Bi (P63/mmc)
functional: GAM
remark: doubtful: it relaxed to a cell whose proportions differ from the given one's by over 8%
electronic density of states near the Fermi level (within about 0.2 eV): 0.253 states/eV per atom
average band velocity magnitude at E_F: 1.712 10⁵ m/s

intermetallic V2MoMn (F-43m, No. 216), (110) slab, film 10.4 angstroms in thickness
functional: WC
electronic density of states near the Fermi level (within about 0.2 eV): 1.003 states/eV per atom

MgHf5Ir6 (Immm), (001) surface, 19.6 Å film
functional: HSEsol
electronic density of states near the Fermi level (within about 0.2 eV): 0.443 states/eV per atom

Hf2FeIn (P4/mmm), (110) surface, 6.4 Å film
functional: mBEEF
remark: doubtful
electronic density of states near the Fermi level (within about 0.2 eV): 0.960 states/eV per atom

intermetallic TiTa8 (I4/mmm, No. 139)
functional: DFT-PBEsol
electronic density of states near the Fermi level (within about 0.2 eV): 1.474 states/eV per atom

scandium oxide Sc2O (I4_1/amd, No. 141)
functional: SCAN+rVV10
electronic density of states near the Fermi level (within about 0.2 eV): 0.575 states/eV per atom

intermetallic Ti3In3Al2 (P-62m, No. 189)
functional: DFT-PBEsol
electronic density of states near the Fermi level (within about 0.2 eV): 0.875 states/eV per atom
Hill-averaged shear modulus G_H: 66.76 GPa
VRH Young's modulus: 163.9 GPa
C11: 165.0 GPa
C12: 58.70 GPa
C13: 69.20 GPa

intermetallic Sc2ZnAl (P4/mmm, No. 123)
functional: DFT-r2SCAN
electronic density of states near the Fermi level (within about 0.2 eV): 0.565 states/eV per atom
average band velocity magnitude at E_F: 3.859 10⁵ m/s

strontium palladium phosphide SrPd2P4 (I4/mmm, No. 139), (100) slab, film 3.4 angstroms in thickness
functional: DFT-r2SCAN
electronic density of states near the Fermi level (within about 0.2 eV): 0.338 states/eV per atom

intermetallic WAl (P4/nmm, No. 129), (110) slab, film 11.5 angstroms in thickness
functional: DFT-HSE06
electronic density of states near the Fermi level (within about 0.2 eV): 0.337 states/eV per atom

Ca5Au4Ge (P4/mmm)
functional: optB88-vdW
electronic density of states near the Fermi level (within about 0.2 eV): 0.580 states/eV per atom

intermetallic LaPd5Al2 (I4/mmm, No. 139)
functional: HSEsol
electronic density of states near the Fermi level (within about 0.2 eV): 0.241 states/eV per atom

intermetallic Ba2Sr2Zn, (001) surface slab, film thickness ~13 Å, plane indexed on the ordered lattice, Ca replacing the outermost Sr atoms
functional: DFT-r2SCAN
electronic density of states near the Fermi level (within about 0.2 eV): 1.344 states/eV per atom

intermetallic BaMg5Pt2 (Immm, No. 71), (010) slab, film 12.2 angstroms in thickness
functional: DFT (LDA)
electronic density of states near the Fermi level (within about 0.2 eV): 0.570 states/eV per atom

intermetallic RuRhNi2 (I-4m2, No. 119), (100) slab, film 7.2 angstroms in thickness
functional: DFT-PBEsol
electronic density of states near the Fermi level (within about 0.2 eV): 1.764 states/eV per atom

intermetallic Mg3Sc4Al (P4/mmm, No. 123), (110) slab, film 12.3 angstroms in thickness
functional: DFT (LDA)
electronic density of states near the Fermi level (within about 0.2 eV): 1.301 states/eV per atom

HfTaC2 (P4/nmm), (110) surface, 6.8 Å film
functional: DFT-PBEsol
electronic density of states near the Fermi level (within about 0.2 eV): 0.237 states/eV per atom

magnesium platinum palladium boride Mg2Pt4Pd2B (I4/mmm, No. 139), (101) slab, film 4.6 angstroms in thickness
functional: r2SCAN+rVV10
electronic density of states near the Fermi level (within about 0.2 eV): 0.661 states/eV per atom

AlB2-type B2Mo, (11-20) slab, film 4.5 angstroms in thickness
functional: r2SCAN+rVV10
electronic density of states near the Fermi level (within about 0.2 eV): 0.557 states/eV per atom

zirconium germanide Zr2Ge, (100) surface slab, thickness ~8 Å, Si replacing the outermost Ge atoms
functional: DFT-HSE06
electronic density of states near the Fermi level (within about 0.2 eV): 0.844 states/eV per atom

intermetallic Ta3Pt4 (I4/mmm, No. 139), (110) slab, film 11.9 angstroms in thickness
functional: r2SCAN+SOC
electronic density of states near the Fermi level (within about 0.2 eV): 0.496 states/eV per atom

intermetallic PdZn5 (P-62m, No. 189), (10-10) slab, film 4.1 angstroms in thickness
functional: DFT-HSE06
remark: doubtful
electronic density of states near the Fermi level (within about 0.2 eV): 0.486 states/eV per atom

vanadium molybdenum chromium nitride VMo2CrN4 (P-6m2, No. 187), (11-20) slab, film 4.1 angstroms in thickness
functional: mBEEF
remark: doubtful
electronic density of states near the Fermi level (within about 0.2 eV): 0.575 states/eV per atom

lanthanum platinum copper germanide La2PtCuGe4 (Amm2, No. 38)
functional: DFT-r2SCAN
electronic density of states near the Fermi level (within about 0.2 eV): 0.322 states/eV per atom